Computed values

PBEsol gives a sheet of Pb3GeSSe2Te (+1.5% uniaxial strain along a shortest lattice vector, other dimensions held) (remark: doubtful) an E$_{vac}$ − E$_{CBM}$ of 3.7 eV.

MS2 gives a free-standing 2D crystal of GST124 (remark: doubtful) an E$_{vac}$ − E$_{CBM}$ of 4.7 eV.

PBE predicts that a sheet of Re2MoS5Se (remark: doubtful) has an E$_{vac}$ − E$_{CBM}$ of 4.4 eV.

PBEsol gives a sheet of PbCl2 an E$_{vac}$ − E$_{CBM}$ of 4.3 eV.

HSE06@PBE predicts that a free-standing 2D crystal of BiSb$_{3}$Se$_{6}$ has an E$_{vac}$ − E$_{CBM}$ of 4.7 eV.

PBE+SOC gives a free-standing 2D crystal of germanium monosulfide (keeping the SnS lattice) an E$_{vac}$ − E$_{CBM}$ of 3.7 eV.

PBE gives a free-standing 2D crystal of bismuth selenide an E$_{vac}$ − E$_{CBM}$ of 5.1 eV.

r²SCAN predicts that a free-standing 2D crystal of Ti$_{3}$SnS$_{8}$ has an E$_{vac}$ − E$_{CBM}$ of 6.4 eV.